First-principles data

Y2AuIn (space group Amm2); r²SCAN; mean Bader basin volume (Y): 17.4 Å³; mean Bader basin volume (Au): 34.5 Å³; mean Bader basin volume (In): 33.6 Å³